Simulation summary

Q: What does harmonic transition-state theory on rev-vdW-DF2 give for Si₃H₈* dissociating to SiH₃SiHSiH₃* + H* on Co/Si-terminated CoSi(100) at 0.6 iPr-dad/nm² (1.56 nm² cell, iPr-dad: 1,4-diisopropyl-1,4-diazabutadiene) (remark: this method missed its lab check on clean surfaces' barriers)?
A: The common logarithm of the rate constant of the back reaction in s⁻¹ per site, at 300 °C and unit coverages is 5.0 and the log₁₀ of the reaction probability per gas-surface collision at 300 °C, without blocking by the layer is 0.0.

Q: What does HSE give for N on O's site in amorphous Ga-Zn oxide (Ga:Zn = 1:2) (mean over 5 sites with 1 Ga + 3 Zn around the replaced O) (remark: a learned potential made the glass; not checked against measurements, and a related check on crystals missed; a single hole may be bound too weakly)?
A: The effective electron correlation energy (U) is 0.12 eV.

Q: What does harmonic transition-state theory on rev-vdW-DF2 give for the reaction Al(N(CH3)2)(iPr-amd)* → Al(N(CH3)2)* + iPr-amd* on Al/Cu-terminated η2-CuAl(001) (axes b < c < a) (iPr-amd: N,N'-diisopropylacetamidinate) (remark: this method missed its lab check on barriers; the barrier may be too low, as DFT didn't follow the whole path; DFT didn't follow the whole path)?
A: The log10 of the forward rate constant in s⁻¹ at 200 °C is 2.7, the log10 of the forward rate constant in s⁻¹ at 300 °C is 4.4, the log10 of the forward rate constant in s⁻¹ at 400 °C is 5.5 and the common logarithm of the rate constant of the back reaction in s⁻¹ per site, at 300 °C and unit coverages is 2.6.

Q: What does rev-vdW-DF2 give for the band of the antisymmetric Ge-H stretch of GeH2 bonded to Ge (one mode per cell) at the reacting site after the step Ge2H6(g) → Ge2H5* + H* (at neighbouring atoms of two dimers in one row (bare Si and bare Ge)) on bare silicon (001) surface with a 2×1 reconstruction (2.4 nm² supercell) (remark: the product may have lower forms)?
A: The mean internuclear distance r of the bonds taking part in the stretch is 1.539 Å.

Q: What does PBEsol on HSE06 geometries give for Se on N's site in wurtzite AlN (space group P63mc) (charge 0, spin 1/2, about Cs symmetry, nucleus: Se with 4 Al at 2.28 to 2.36 Å, part of the defect, 2.36 Å from the atom with the most spin) (remark: the isotropic part lacks core polarization; in a test radical the isotropic part was over 25% off the all-electron value)?
A: The isotropic ⁷⁷Se hyperfine coupling constant is -3.26 MHz and the ⁷⁷Se anisotropic HFCC A_dip (A∥ = A_iso + 2A_dip) is 0.40 MHz.

Q: What does GGA-PBEsol give for the Pd atom at the [11̄00]-axis symmetric tilt grain boundary on the (112̄1) plane of hcp Ru (solute coverage of one atom per 0.84 nm²) (remark: the same calculation in r2SCAN missed its lab check)?
A: The solute segregation energy to the lowest-energy site from a substitutional site in bulk Ru (negative if bound) is -0.26 eV.

Q: What does DD-PBE0 on HSE06 geometries give for As at the N position adjacent to Li at the Ga position in wurtzite gallium(III) nitride (charge +1, spin 1/2, about C1 symmetry, nucleus: Li with 3 N at 1.89 to 2.06 Å, 1 As at 2.32 Å and 3 Ga at 2.41 to 2.58 Å, part of the defect, 2.32 Å from the atom with the most spin) (remark: a lower, rearranged state exists)?
A: The isotropic HFCC of ⁷Li is 6.01 MHz, the ⁷Li dipolar hyperfine coupling T (A∥ = a_iso + 2T) is -0.81 MHz and the net spin within the atom's Voronoi cell is 0.007 electrons.

Q: What does r2SCAN+rVV10 give for a single titanium atom on the (0001) face of osmium?
A: The nearest-neighbor Os distance at the lowest-energy site is 2.45 Å, the height above the topmost atom of the clean surface at the most stable adsorption site is 1.85 Å, the Bader charge at the preferred adsorption site is 1.21 e, the adatom local spin magnetic moment, magnitude, by Hirshfeld analysis at the energetically most favorable site is 0.00 Bohr magnetons and the ΔE(hcp − fcc) is -0.380 eV.

Task: estimate the TASK on r2SCAN geometries result for hexagonal ZnO (P63mc) in which I substitutes for 1.39% of the O (dopant concentration 5.9×10²⁰ cm⁻³) (periodically doped with neutral impurities, r2SCAN cell parameters from before doping, excluding SOC) (remark: the same calculation in HSE06 missed its lab check).
Answer: Fermi level relative to the valence band maximum 2.836 eV, blue shift of the absorption edge 0.863 eV, electron conductivity effective mass 0.396 m₀ and unscreened plasma frequency 1.43 eV

Q: What does r²SCAN give for Al,Mo-codoped polar orthorhombic Hf₀.₅Zr₀.₅O₂ (Pca2₁) with 12.5% Al and 6.25% Mo on the cation sites (cell and ions relaxed to zero stress, single Hf₁₃Zr₁₃Al₄Mo₂O₆₄ SQS cell, single-domain state, 1 along the long axis, 3 along P measured from the fluorite phase) (remark: not checked against measurements; uncertain, as one strain is very soft)?
A: The piezoelectric modulus d33 is -6.2 pm/V, the piezoelectric modulus d31 is -33.4 pm/V, the piezoelectric modulus d32 is 2.1 pm/V, the piezoelectric modulus d15 is -32.6 pm/V and the piezoelectric modulus d24 is -0.1 pm/V.

Q: What does ωB97X-D3(BJ) give for gaseous GaCl2(NiPr2)⁻ (doublet, anion of: dichloro(diisopropylamido)gallium)?
A: The central atom–ligand distance d(Ga–Cl) is 2.286 Å, the Ga–N distance is 1.904 Å, the Cl-Ga-Cl bond angle is 107 deg, the minimum Cl-Ga-N angle is 105 deg and the max. bond angle Cl-Ga-N is 109 deg.

Task: estimate the HSE06 on r2SCAN geometries result for an O atom (bonded to 2 In and 1 Zn; 2.95 Å from the defect) at an O vacancy holding two H (charge +2; as one H on metal and a hydroxyl; the missing O was bonded to 2 In and 1 Ga; nearest metals Ga at 1.8 Å, In at 2.3 Å, In at 2.4 Å, Zn at 3.4 Å and Zn at 3.7 Å) in a-InGaZnO (In:Ga:Zn = 5:1:6) (remark: such values missed their lab check; a learned potential made the glass; the sign means little, as η is near 1).
Answer: C_Q (e²qQ/h) of ¹⁷O 4.77 MHz